formula  case  functional  remark  result
non-crystalline In-Ga oxide of metal composition In:Ga = 3:1  O atom (bonded to 4 In at 2.16 to 2.28 Å), pristine, quenched model 8  LAK on r2SCAN geometries  such values missed their lab check; a learned potential made the glass  quadrupole coupling C_Q of ¹⁷O 3.32 MHz
regular Si-Si bond adjacent to the SiO$_{2}$-on-relaxed-Si$_{0.25}$Ge$_{0.75}$(001) interface  0.7 Å into the Si0.25Ge0.75 from interface 2, total charge 0, reaction: Si-Si + H2O → Si-OH + H-Si  RPBE  one path at one site in one model; the bonds that change differ from those named; not checked against measurements  energy of the transition state relative to the neutral site alone and H2O in the gas 2.38 eV; energy of the final state relative to the neutral site alone and H2O in the gas 1.02 eV
the reaction SiHCl3* → SiHCl2* + Cl* on Si-terminated CoSi2(111) precovered with 3.6 CO per nm²  1.12 nm² cell  harmonic transition-state theory on RPBE//rev-vdW-DF2  -  log10 of the backward rate constant in s⁻¹ (300 °C, per site at unit coverages) -0.3; log10 of the reaction probability per collision from the gas (300 °C, if the layer doesn't block it) -19.1
Bi3 cluster adsorbed on clean GaAs(110)  lowest-energy non-flat-lying structure  r2SCAN+rVV10  -  shortest Bi-Bi distance within the cluster 2.89 Å; shortest distance to a surface As atom 2.69 Å; net Bader charge on the cluster 0.17 e; net Hirshfeld spin moment on the cluster 0.7 μB; adhesion energy against the free cluster frozen in this shape (positive if bound) 2.72 eV
a-InGaZnO (In:Ga:Zn = 1:4:1)  O atom (bonded to 1 In, 1 Ga and 1 Zn; 3.35 Å from the defect) at an O vacancy (charge +2; the missing O was bonded to 1 In, 1 Ga and 1 Zn; nearest metals Ga at 2.4 Å, Zn at 2.6 Å, In at 2.6 Å, Ga at 2.8 Å and Ga at 2.9 Å)  HSE06 on r2SCAN geometries  such values missed their lab check; a learned potential made the glass  quadrupole coupling C_Q of ¹⁷O 5.72 MHz
Zr(NMe2)4 adsorbed on a free monolayer of h-BN  coverage 0.74 per nm², intact  rev-vdW-DF2//r2SCAN+rVV10  not checked against measurements  adsorption energy (negative if bound) -0.61 eV
transition state of the gas-phase reaction CoCp(CO) + Si(OH)3(Si(OH)3) → Co(Si(OH)3)2Cp(CO)  triplet path, step 1 of 2; second reactant: a molecular model of an oxygen vacancy, which is an Si-Si bond; surface modeled: silica  ωB97X-V  another of the model's groups binds in the highest saddle, which may lie too low  Si-Si distance (bond that the reaction breaks) 2.44 Å; Si-Si Mayer bond order (bond that the reaction breaks) 0.68; Co-Si distance (shorter bond that the reaction forms) 2.56 Å; Co-Si Mayer bond order (shorter bond that the reaction forms) 0.28; Co-Si distance (longer bond that the reaction forms) 2.68 Å; Co-Si Mayer bond order (longer bond that the reaction forms) 0.31
unmodified cobalt (0001)  ordered monolayer of the carboxylic acid C12H22O2 (R-COOH → RCOO* + ½ H2, R = undec-10-enyl), 4.76 molecules/nm², 1 per cell  optB88-vdW on rev-vdW-DF2 geometries  not checked against measurements; uncertain by about 0.2 μB  change in the ferromagnetic slab's spin moment on coating -0.1 μB per molecule
bare monoclinic HfO2(-111)  band of the symmetric C-H stretch of CH3 bonded to N (the higher in wavenumber of 2 such; 2 modes per cell) at the reacting site after the step SiMe2(NMe2)2 → SiMe2(NMe2)* + NMe2*, 1.3 nm² cell  r2SCAN+rVV10  such values missed their lab check in r2SCAN+rVV10; the product may have lower forms  harmonic wavenumber of the band's lowest mode 2979 cm-1; harmonic wavenumber of the band's highest mode 2990 cm-1
non-crystalline In-Zn oxide of metal composition In:Zn = 1:2  O atom (neighbours Zn at 2.00 Å (which has 4 O), Zn at 2.05 Å (4 O), In at 2.20 Å (6 O), In at 2.22 Å (5 O)), defect-free quenched configuration #7, spectral broadening 1 eV, measured ZnO peak used as the energy calibration standard  LAK with a full core hole on r2SCAN geometries  not checked against measurements; a learned potential made the glass  peak cross-section of the O K-edge absorption (1st of 3 peaks) 1.07 Mb; peak cross-section of the O K-edge absorption (2nd of 3 peaks) 0.68 Mb; peak cross-section of the O K-edge absorption (3rd of 3 peaks) 0.59 Mb
third intermediate in the aqueous cleavage of the B-O bond of B(OH)2-OSi(OH)3 (a cluster model of borosilicate glass) by water  2 further explicit waters, in pure water, associative path; at this point: adduct  ωB97M-V/SMD//B3LYP-D4  -  B-O Wiberg bond order (bond to the leaving group) 0.65; intrinsic atomic orbital charge on the central B 0.88 e; intrinsic atomic orbital charge on the leaving O -0.90 e
entrance-channel complex for gas-phase formation of AlH(GeH$_{2}$CH$_{3}$)(CH$_{3}$) from AlH(CH$_{3}$)$_{2}$ and GeH$_{2}$ by insertion  spin multiplicity 1  PBE0-D3(BJ)//ωB97X-D3(BJ)  not checked against measurements  enthalpy at 298 K relative to the separated reactants -180.1 kJ/mol
CF$_{2}$ adsorbed on graphite(0001)  non-dissociative adsorption, θ = 0.77 nm⁻²  rev-vdW-DF2//r2SCAN+rVV10  not checked against measurements  adsorption energy (negative if bound) -0.19 eV
decomposition of CH$_{3}$OH* into CH$_{2}$OH* and H* over the Mo/Si-terminated (110) facet of MoSi$_{2}$ in its tetragonal phase  -  r2SCAN+rVV10//rev-vdW-DF2  not checked against measurements  reaction energy (each species adsorbed separately) 0.58 eV
baddeleyite (zirconia)  complex of a Cl-on-O substitution and a Ta-on-Zr substitution, charge 0, spin 1, on the O site with 3 Zr at a mean 2.09 Å, about C1 symmetry, nucleus: O with 2 Zr at 2.05 to 2.08 Å and 1 Ta at 2.14 Å, 2.14 Å from the atom with the most spin  r2SCAN on HSE06 geometries  -  quadrupole coupling eQVzz/h of ¹⁷O -1.98 MHz; net spin on the atom (in its Voronoi cell) 0.064 electrons
aluminum nitride  complex of a Li-on-Al substitution and a N monovacancy, charge -2, spin 1/2, about Cs symmetry, nucleus: N with 3 Al at 1.83 Å and 1 Li at 2.02 Å, 4.87 Å from the atom with the most spin  HSE  -  net p spin on the atom (in its PAW sphere) 0.003 electrons